Task: estimate the r2SCAN meta-GGA result for interstitial F in alpha-quartz SiO2 (P3221) (charge 0, C1 symmetry, atom: the defect's F, with 1 Si as neighbours).
Answer: Einstein frequency along the stiffest axis (all other atoms fixed) 635 cm⁻¹, single-atom vibrational frequency along the axis of intermediate stiffness with all other atoms frozen 290 cm⁻¹ and ν̃_E (softest axis, all other atoms fixed) 280 cm⁻¹

Task: estimate the r2SCAN meta-GGA result for an H atom (of a hydroxyl; nearest O at 0.972 and 2.28 Å; its O has Ga at 1.90 Å (which has 4 O), Zn at 2.07 Å (5 O), In at 2.52 Å (5 O)) at interstitial H (charge -1; as a hydroxyl; nearest metals Ga at 2.5 Å, Zn at 2.5 Å, Ga at 2.9 Å, Zn at 2.9 Å and Zn at 3.2 Å) in amorphous InGaZnO4 of low density (4.75 g/cm³) (remark: such values missed their lab check, which had only other elements; a learned potential made the glass; metals trap two of the electrons, and in HSE06 such forms are almost never as stable as charge +1; includes a lasting rearrangement of the glass).
Answer: C_Q(²H) 0.278 MHz and electric-field-gradient (EFG) asymmetry η 0.05